Simulation summary

AlH(acac) adsorbed on Al-terminated θ-CuAl2(001), acac: acetylacetonate by rev-vdW-DF2 (remark: the surface itself rearranges) -> Al-H bond length of the adsorbed species 1.59 Å